Computed values

## (100) InGaSSe surface in No. 31, d_slab = 9.7 Å
HSE06 hybrid DFT results
E_vac − E_CBM: 4.35 eV

## Ni6BSn2 in Fm-3m, neutral B-on-Ni antisite, 36-atom cell, from the pure elements
PET-OMat-S (machine-learned potential) results
E_f: 1.40 eV

## In10N2As5PSb2 in No. 6
PET-OMAD-S (machine-learned potential) results
remark: doubtful: the cell and its end members may not have kept one structure
energy relative to the composition-weighted average of In5NAs3Sb and In5NP3Sb in their R3m forms: 1.716 meV/atom

## (100) FePd2Ni5 surface in No. 139, d_slab = 3.6 Å
PBEsol+DMFT results
maximum PM-phase persistent d-shell moment: 2.825 μB
largest instantaneous d-shell magnetic moment: 2.941 μB

## InGaLu2O6 in No. 12
MACE-MPA-0 (machine-learned potential) results
ΔEf: -2.77 eV/atom

## IrPd2AgO6 in No. 146
SevenNet-0 (machine-learned potential) results
G_VRH: 22.99 GPa
modulus of elasticity (Hill average): 65.07 GPa
C11: 194.9 GPa
C12: 142.4 GPa
C13: 104.9 GPa
C33: 126.3 GPa

## Y2V2O7 in No. 227, Bi atom occupying an Y lattice site (Bi_Y), 1 in every 8 substituted
mBEEF results
density of states within about 0.4 eV of the Fermi energy: 0.165 states/eV per atom
spin polarization near EF: 99.88 %
total magnetization of the cell: 8 μB
maximum atom-resolved spin moment: 1.121 μB

## (100) alpha-vanadium pentoxide surface in No. 59, d_slab = 5.3 Å
HISS results
E_vac − E_CBM: 5.41 eV
measured: V2O5 (Pmmn): electron affinity = 6.46 eV